Simulation summary

Calculations on a Si–Hf defect pair (Si_Al–Hf_Al) in aluminium nitride (charge +1, spin 1/2, about C1 symmetry, nucleus: Al with 4 N at 1.87 to 1.90 Å, 3.03 Å from the atom with the most spin) with PBEsol on HSE06 geometries (remark: sensitive to the k-mesh) yield a ²⁷Al C_Q of -3.70 MHz and a spin density integrated over the atom's Voronoi cell of 0.017 electrons.

With r2SCAN on HSE06 geometries, we obtain for a Cl–Ca defect pair (Cl_O–Ca_Al) in α-aluminum(III) oxide [R-3c] (charge +2, spin 1, about C1 symmetry, nucleus: Al with 6 O at 1.80 to 2.11 Å, 5.9 Å from the atom with the most spin) (remark: the sign means little, as η is near 1) a ²⁷Al C_Q of -6.08 MHz.